{"formula": "Zr2AgAl", "sg": "P4/mmm", "case": "+0.5% uniaxial strain along [110]", "xc": "GGA-PBEsol", "lowest optical phonon at the zone centre (negative if imaginary) [cm⁻¹]": 113.7}
{"formula": "orthorhombic Ti₂AgB₂", "sg": "Cmmm", "xc": "SevenNet-0 (machine-learned potential)", "formation energy [eV per atom]": -0.59}
{"formula": "tetragonal Hf₄NiGa", "sg": "I422", "xc": "GGA-PBEsol", "remark": "doubtful", "phonon-limited resistivity at 300 K [μΩ cm]": 121.2}
{"formula": "layered perovskite K₂SrTa₂O₇", "case": "pressurized to 9 GPa", "xc": "GGA-PBEsol", "static dielectric constant": 32.6}
{"formula": "Ni2CuAl", "sg": "Pmmm", "xc": "MS-B86bl", "volume [Å³ per atom]": 11.3}
{"formula": "YTiB4", "sg": "P6/mmm", "case": "on the lattice of YZrB4", "xc": "r²SCAN", "resistivity from phonons at 300 K (in the basal plane) [μΩ cm]": 10.20, "resistivity from phonons at 300 K (along c) [μΩ cm]": 14.43, "electron-phonon coupling constant λ": 0.303, "electrons' mean free path at 300 K [nm]": 11.73}
{"formula": "β-ZrSi", "sg": "Cmcm", "case": "+3% biaxial strain in the (010) plane, other dimensions held", "xc": "r²SCAN", "mean distance to the nearest neighbour [Å]": 2.627, "shortest distance from Si to its first shell of neighbours [Å]": 2.487, "longest distance from Si to its first shell of neighbours [Å]": 2.939}
{"formula": "rhombohedral Zn₃In₂Se₆", "sg": "R3", "xc": "GGA-PBEsol", "remark": "doubtful", "static dielectric constant": 11.5}